Computed values

Formula; Symmetry; Case; Method; Remark; Root-mean-square displacement of the atoms from their lattice sites [Å]; Largest principal strain against the perfect crystal at equal volume (in any cell, uncertain by up to 2 points) [%]
AuAl; P21/m; randomly placed Al atoms on Au sites, 6.0 per 100 lattice sites, or 12% of the Au sites; DFT-PBEsol; "the perfect host distorts too; a cell changed shape, which a film might not allow"; 0.17; 4.5